rutile TiO2 with 2 Sc for Ti and 2 Cl for O in 8 formula units (lowest arrangement found, stress-free, space group Imma, the ideal rutile cell's axes a ≤ b) was studied in DFT (LDA) (remark: the same calculation in r2SCAN+rVV10 missed its lab check; undoped rutile TiO2 comes out much too soft), where its frequency of the a-polarised soft phonon equals 90 cm^-1, its b-axis soft-mode frequency equals 90 cm^-1, its soft-mode frequency (E ∥ c) equals 221 cm^-1, its soft-mode fraction of the ionic dielectric tensor component ε_ion,aa equals 0.18, its soft-mode fraction of the ionic dielectric constant along b equals 0.18 and its ratio of the soft-mode dielectric strength to the ionic permittivity along c equals 0.23.
One CO molecule in SiO₂ (amorphous, Si:OH = 6:1, model formula Si₃₆O₇₅H₆) (most favorable site in one cell, center to nearest glass atom 3.17 Å before insertion, shortest contact after insertion 3.15 Å for C–O, no thermal motion) was studied in r2SCAN+rVV10 (remark: the glass is a bond-switching model), where its net AIM charge on the molecule equals 0.00 e, its guest molecule bond length equals 1.136 Å, its Δr_max of the host atoms equals 0.05 Å and its strain energy stored in the glass equals 0.00 eV.
A surface Sn atom (bonded to 6 O; 2.0 Å below the surface's top heavy atom; one of 12 alike) of hydroxylated rutile SnO2(110), with 4.7 terminal OH and 4.7 bridging OH per nm² was studied in HSE06 ΔSCF on r2SCAN+rVV10 geometries (remark: its lab check passed, but had no case like this), where its ΔEB(Sn 3d5/2) relative to the substrate line equals 0.08 eV.
Within transition-state theory on rev-vdW-DF2//r2SCAN+rVV10, the reaction Hf(NO3)4 → HfN4O12* (with its ring open) at a full inhibitor layer of (dimethylamino)trimethylsilane (bound by SiMe3(NMe2) → SiC5H14N* + ½ H2; 2.0 per nm²) on pristine W(110) (1.48 nm² slab cell, gas phase at 10 Pa) (remark: not checked against measurements; an upper limit; other bonds change too; the adsorbed precursor is ionized, so this holds only at about one per cell; the inhibitors move aside, over an unknown barrier; with estimated vibrations) is found to have a common logarithm of the net per-site reaction rate in s⁻¹ at 150 °C, competition from other reactions ignored of 4.1, a common logarithm of the net per-site reaction rate in s⁻¹ at 250 °C, competition from other reactions ignored of 4.0 and a common logarithm of the net per-site reaction rate in s⁻¹ at 350 °C, competition from other reactions ignored of 4.0.